Simulation summary

Q: What does LAK on r2SCAN geometries give for an O atom (bonded to 3 Ga; 3.05 Å from the defect) at an O vacancy holding one H (charge -1; as H on metal; the missing O was bonded to 2 Ga and 1 Zn; nearest metals Ga at 1.9 Å, Zn at 1.9 Å, Ga at 2.4 Å, Zn at 3.2 Å and Ga at 3.3 Å) in a-Ga-Zn-O (cation ratio Ga:Zn = 1:1) (remark: such values missed their lab check; a learned potential made the glass; metals trap two of the electrons, and in HSE06 such forms are almost never as stable as charge +1)?
A: The C_Q (e²qQ/h) of ¹⁷O is 5.77 MHz.

Task: estimate the HSE06 on r2SCAN geometries result for an O atom (bonded to 2 In, 1 Ga and 1 Zn; 2.84 Å from the defect) at an O vacancy (charge +2; the missing O was bonded to 2 In and 1 Zn; nearest metals In at 2.3 Å, In at 2.6 Å, Zn at 2.8 Å, Ga at 2.9 Å and Ga at 3.4 Å) in amorphous In-Ga-Zn oxide (In:Ga:Zn = 3:2:1) (remark: such values missed their lab check; a learned potential made the glass).
Answer: C_Q (e²qQ/h) of ¹⁷O -2.54 MHz

Q: What does HSE06 on r2SCAN geometries give for an O atom (bonded to 2 In, 1 Ga and 1 Zn; 3.39 Å from the defect) at an O vacancy (charge 0; the missing O was bonded to 1 Ga and 2 Zn; nearest metals Zn at 1.5 Å, Ga at 1.7 Å, Zn at 1.9 Å, Zn at 3.2 Å and Zn at 3.5 Å) in amorphous InGaZnO<sub>4</sub> generated with a cooling rate of 3 K/ps (remark: such values missed their lab check; a learned potential made the glass)?
A: The C_Q (e²qQ/h) of ¹⁷O is 2.62 MHz.

Q: What does DFT-r2SCAN give for an O atom (bonded to 4 In at 2.09 to 2.38 Å) in amorphous In-Ga-Zn oxide (In:Ga:Zn = 10:1:1) (defect-free, quenched sample 4) (remark: such values missed their lab check; a learned potential made the glass)?
A: The C_Q (e²qQ/h) of ¹⁷O is -1.39 MHz and the EFG asymmetry parameter η is 0.75.

Q: What does HSE06 on r2SCAN geometries give for an O atom (bonded to 4 Zn; 3.04 Å from the defect) at an O vacancy holding one H (charge +1; as H on metal; the missing O was bonded to 1 In and 3 Zn; nearest metals Zn at 1.6 Å, Zn at 2.3 Å, In at 2.3 Å, Zn at 2.9 Å and Zn at 3.6 Å) in amorphous In-Zn oxide (In:Zn = 1:2) (remark: such values missed their lab check; a learned potential made the glass; includes a lasting rearrangement of the glass)?
A: The C_Q (e²qQ/h) of ¹⁷O is 2.49 MHz.

Task: estimate the LAK on r2SCAN geometries result for an O atom (bonded to 3 Ga at 1.81 to 2.01 Å) in a-Ga-Zn-O (cation ratio Ga:Zn = 5:1) (defect-free, quenched sample 1) (remark: such values missed their lab check; a learned potential made the glass).
Answer: C_Q (e²qQ/h) of ¹⁷O 5.41 MHz

Q: What does HSE06 on r2SCAN geometries give for an O atom (bonded to 2 In and 1 Ga; 3.03 Å from the defect) at interstitial H (charge -1; as a hydroxyl; nearest metals Ga at 2.3 Å, Ga at 2.8 Å, In at 2.9 Å, Zn at 2.9 Å and In at 3.3 Å) in amorphous In-Ga-Zn oxide (In:Ga:Zn = 2:2:1) (remark: such values missed their lab check; a learned potential made the glass; metals trap two of the electrons, and in HSE06 such forms are almost never as stable as charge +1; includes a lasting rearrangement of the glass)?
A: The C_Q (e²qQ/h) of ¹⁷O is 6.12 MHz.

Q: What does LAK on r2SCAN geometries give for an O atom (bonded to 1 In and 3 Zn; 1.85 Å from the defect) at interstitial H (charge -1; as a hydroxyl; nearest metals Zn at 2.2 Å, Zn at 2.4 Å, Zn at 2.4 Å, In at 2.6 Å and Zn at 2.7 Å) in a-In-Zn-O (cation ratio In:Zn = 1:3) (remark: such values missed their lab check; a learned potential made the glass; it may ionize in a larger cell; metals trap two of the electrons, and in HSE06 such forms are almost never as stable as charge +1; includes a lasting rearrangement of the glass)?
A: The C_Q (e²qQ/h) of ¹⁷O is 2.87 MHz.

Q: What does HSE06 on r2SCAN geometries give for an O atom (bonded to 1 Ga and 3 Zn; 3.49 Å from the defect) at interstitial H (charge +1; as a hydroxyl; nearest metals Zn at 2.5 Å, In at 2.6 Å, In at 2.7 Å, In at 3.1 Å and Ga at 3.2 Å) in amorphous InGaZnO_x (In/Ga/Zn molar ratio 5/1/6) (remark: such values missed their lab check; a learned potential made the glass)?
A: The C_Q (e²qQ/h) of ¹⁷O is -2.40 MHz.

Task: estimate the HSE06 on r2SCAN geometries result for an O atom (bonded to 2 In and 1 Ga; 3.95 Å from the defect) at an O vacancy (charge 0; the missing O was bonded to 1 In, 1 Ga and 1 Zn; nearest metals Zn at 1.7 Å, In at 2.0 Å, Ga at 2.6 Å, Zn at 3.2 Å and Ga at 3.6 Å) in amorphous InGaZnO_x (In/Ga/Zn molar ratio 1/3/2) (remark: such values missed their lab check; a learned potential made the glass).
Answer: C_Q (e²qQ/h) of ¹⁷O 3.99 MHz

Task: estimate the LAK on r2SCAN geometries result for an O atom (neighbours Ga at 1.86 Å (which has 4 O), In at 2.13 Å (5 O), In at 2.23 Å (5 O), In at 2.31 Å (6 O); 2.62 Å from the defect) at an O vacancy (charge +2; the missing O was bonded to 1 In and 2 Ga; nearest metals Ga at 2.0 Å, In at 2.4 Å, Ga at 2.6 Å, Zn at 2.6 Å and In at 3.2 Å) in amorphous InGaZnO_x (In/Ga/Zn molar ratio 1/2/1) (remark: such values missed their lab check; a learned potential made the glass; includes a lasting rearrangement of the glass).
Answer: C_Q (e²qQ/h) of ¹⁷O 1.88 MHz and EFG asymmetry parameter η 0.81

Q: What does DFT-r2SCAN give for an O atom (bonded to 2 Ga and 1 Zn; 2.90 Å from the defect) at an O vacancy (charge 0; the missing O was bonded to 3 Ga; nearest metals Ga at 1.4 Å, Ga at 1.6 Å, Ga at 2.3 Å, Zn at 3.2 Å and Ga at 3.3 Å) in a-Ga-Zn-O (cation ratio Ga:Zn = 2:1) (remark: such values missed their lab check; a learned potential made the glass)?
A: The C_Q (e²qQ/h) of ¹⁷O is 5.82 MHz and the EFG asymmetry parameter η is 0.26.

Task: estimate the HSE06 on r2SCAN geometries result for an O atom (bonded to 2 In and 2 Zn; 3.35 Å from the defect) at an O vacancy (charge 0; the missing O was bonded to 2 In and 2 Zn; nearest metals Zn at 1.7 Å, Zn at 1.8 Å, In at 2.4 Å, In at 2.7 Å and Zn at 2.7 Å) in amorphous InGaZnO_x (In/Ga/Zn molar ratio 5/1/3) (remark: such values missed their lab check; a learned potential made the glass).
Answer: C_Q (e²qQ/h) of ¹⁷O -2.73 MHz

Task: estimate the LAK on r2SCAN geometries result for an O atom (bonded to 3 Ga; 3.27 Å from the defect) at interstitial H (charge +1; as a hydroxyl; nearest metals Ga at 2.4 Å, Ga at 2.6 Å, In at 2.7 Å, Ga at 2.9 Å and Ga at 3.6 Å) in a-In-Ga-O (cation ratio In:Ga = 1:5) (remark: such values missed their lab check; a learned potential made the glass).
Answer: C_Q (e²qQ/h) of ¹⁷O 4.43 MHz

Q: What does HSE06 on r2SCAN geometries give for an O atom (bonded to 3 In; to 4 In without the defect; 3.96 Å from the defect) at an O vacancy (charge +2; the missing O was bonded to 2 In and 1 Ga; nearest metals In at 2.1 Å, Ga at 2.5 Å, In at 2.6 Å, In at 3.2 Å and In at 3.3 Å) in amorphous In-Ga oxide (In:Ga = 1:1) (remark: such values missed their lab check; a learned potential made the glass; includes a lasting rearrangement of the glass; the sign means little, as η is near 1)?
A: The C_Q (e²qQ/h) of ¹⁷O is 3.07 MHz.

Task: estimate the HSE06 on r2SCAN geometries result for an O atom (bonded to 3 Ga; 3.50 Å from the defect) at an O vacancy holding one H (charge +1; as H on metal; the missing O was bonded to 4 Ga; nearest metals Ga at 1.8 Å, Ga at 2.1 Å, Ga at 2.2 Å, Ga at 2.3 Å and Ga at 3.4 Å) in amorphous Ga<sub>2</sub>O<sub>3</sub> (remark: such values missed their lab check; a learned potential made the glass).
Answer: C_Q (e²qQ/h) of ¹⁷O 3.83 MHz

Task: estimate the HSE06 on r2SCAN geometries result for an O atom (bonded to 1 In, 1 Ga and 2 Zn; 2.90 Å from the defect) at interstitial H (charge -1; as a hydroxyl; nearest metals Zn at 2.3 Å, Zn at 2.5 Å, In at 2.8 Å, In at 2.8 Å and Zn at 2.9 Å) in amorphous InGaZnO_x (In/Ga/Zn molar ratio 3/1/2) (remark: such values missed their lab check; a learned potential made the glass; it may ionize in a larger cell; metals trap two of the electrons, and in HSE06 such forms are almost never as stable as charge +1).
Answer: C_Q (e²qQ/h) of ¹⁷O -3.67 MHz

Task: estimate the DFT-r2SCAN result for an O atom (bonded to 3 In and 1 Zn at 2.05 to 2.28 Å) in a-In-Zn-O (cation ratio In:Zn = 5:1) (defect-free, quenched sample 2) (remark: such values missed their lab check; a learned potential made the glass).
Answer: C_Q (e²qQ/h) of ¹⁷O 3.16 MHz and EFG asymmetry parameter η 0.69

Task: estimate the DFT-r2SCAN result for an O atom (bonded to 1 In and 3 Zn; 2.52 Å from the defect) at interstitial H (charge -1; as H on metal; nearest metals Zn at 1.6 Å, Zn at 1.7 Å, In at 2.9 Å, In at 3.1 Å and Zn at 3.3 Å) in amorphous In-Ga-Zn oxide (In:Ga:Zn = 2:1:3) (remark: such values missed their lab check; a learned potential made the glass; usually not the lowest form at this charge).
Answer: C_Q (e²qQ/h) of ¹⁷O -2.99 MHz and EFG asymmetry parameter η 0.51

Task: estimate the DFT-r2SCAN result for an O atom (bonded to 4 Zn; 3.91 Å from the defect) at interstitial H (charge -1; as H on metal; nearest metals Ga at 1.5 Å, Zn at 2.2 Å, Zn at 2.3 Å, Zn at 2.9 Å and Zn at 3.4 Å) in a-Ga-Zn-O (cation ratio Ga:Zn = 1:2) (remark: such values missed their lab check; a learned potential made the glass; usually not the lowest form at this charge).
Answer: C_Q (e²qQ/h) of ¹⁷O 1.90 MHz and EFG asymmetry parameter η 0.80

Q: What does DFT-r2SCAN give for an O atom (bonded to 2 In and 2 Zn at 1.98 to 2.16 Å) in amorphous In-Ga-Zn oxide (In:Ga:Zn = 4:2:3) (defect-free, quenched sample 2) (remark: such values missed their lab check; a learned potential made the glass)?
A: The C_Q (e²qQ/h) of ¹⁷O is 2.60 MHz and the EFG asymmetry parameter η is 0.37.

Task: estimate the LAK on r2SCAN geometries result for an O atom (bonded to 1 In, 1 Ga and 1 Zn at 1.83 to 2.28 Å) in amorphous InGaZnO_x (In/Ga/Zn molar ratio 2/1/2) (defect-free, quenched sample 4) (remark: such values missed their lab check; a learned potential made the glass).
Answer: C_Q (e²qQ/h) of ¹⁷O 4.25 MHz

Q: What does LAK on r2SCAN geometries give for an O atom (bonded to 1 In and 2 Ga; 3.33 Å from the defect) at an O vacancy (charge 0; the missing O was bonded to 1 In and 2 Ga; nearest metals Ga at 1.6 Å, Ga at 1.7 Å, In at 2.0 Å, Ga at 3.0 Å and Ga at 3.3 Å) in amorphous InGaZnO_x (In/Ga/Zn molar ratio 1/4/1) (remark: such values missed their lab check; a learned potential made the glass)?
A: The C_Q (e²qQ/h) of ¹⁷O is 4.62 MHz.

Task: estimate the LAK on r2SCAN geometries result for an O atom (bonded to 2 In and 1 Ga; 2.68 Å from the defect) at an O vacancy (charge +2; the missing O was bonded to 2 In and 2 Ga; nearest metals Ga at 2.2 Å, In at 2.3 Å, In at 2.5 Å, Ga at 2.8 Å and Zn at 3.3 Å) in amorphous InGaZnO_x (In/Ga/Zn molar ratio 4/1/1) (remark: such values missed their lab check; a learned potential made the glass; includes a lasting rearrangement of the glass).
Answer: C_Q (e²qQ/h) of ¹⁷O 3.06 MHz

Task: estimate the HSE06 on r2SCAN geometries result for an O atom (bonded to 1 In and 2 Ga; 3.84 Å from the defect) at interstitial H (charge +1; as a hydroxyl; nearest metals In at 2.4 Å, In at 2.5 Å, Ga at 2.6 Å, In at 2.8 Å and In at 3.0 Å) in amorphous InGaZnO_x (In/Ga/Zn molar ratio 2/1/1) (remark: such values missed their lab check; a learned potential made the glass).
Answer: C_Q (e²qQ/h) of ¹⁷O 5.03 MHz

Task: estimate the HSE06 on r2SCAN geometries result for an O atom (bonded to 1 In and 2 Ga; 3.00 Å from the defect) at an O vacancy (charge +2; the missing O was bonded to 3 In and 1 Ga; nearest metals Ga at 1.9 Å, In at 2.3 Å, In at 2.5 Å, In at 2.5 Å and In at 3.4 Å) in a-In-Ga-O (cation ratio In:Ga = 3:1) (remark: such values missed their lab check; a learned potential made the glass; includes a lasting rearrangement of the glass).
Answer: C_Q (e²qQ/h) of ¹⁷O 6.27 MHz

Task: estimate the LAK on r2SCAN geometries result for an O atom (bonded to 3 Ga; 2.82 Å from the defect) at interstitial H (charge -1; as H on metal; nearest metals Ga at 1.6 Å, Ga at 2.3 Å, Zn at 2.6 Å, Zn at 3.1 Å and Zn at 3.3 Å) in amorphous InGaZnO_x (In/Ga/Zn molar ratio 1/3/6) (remark: such values missed their lab check; a learned potential made the glass; usually not the lowest form at this charge).
Answer: C_Q (e²qQ/h) of ¹⁷O 5.16 MHz

Q: What does DFT-r2SCAN give for an O atom (bonded to 3 In; 3.96 Å from the defect) at interstitial H (charge -1; as a hydroxyl; nearest metals In at 2.3 Å, In at 2.6 Å, In at 2.7 Å, In at 2.8 Å and In at 3.0 Å) in amorphous In<sub>2</sub>O<sub>3</sub> (remark: such values missed their lab check; a learned potential made the glass; it may ionize in a larger cell; metals trap two of the electrons, and in HSE06 such forms are almost never as stable as charge +1; includes a lasting rearrangement of the glass)?
A: The C_Q (e²qQ/h) of ¹⁷O is -3.22 MHz and the EFG asymmetry parameter η is 0.73.

Q: What does HSE06 on r2SCAN geometries give for an O atom (bonded to 2 In and 1 Ga at 1.84 to 2.11 Å) in amorphous InGaZnO_x (In/Ga/Zn molar ratio 2/3/1) (defect-free, quenched sample 1) (remark: such values missed their lab check; a learned potential made the glass)?
A: The C_Q (e²qQ/h) of ¹⁷O is 5.86 MHz.